## MnNaCl4 in P21/c, monoclinic
r²SCAN+U results
ρ_calc: 2.52 g/cm^3

## rhombohedral perovskite RbGeBr3
r²SCAN results
net spin moment: 0.0 μ_B/atom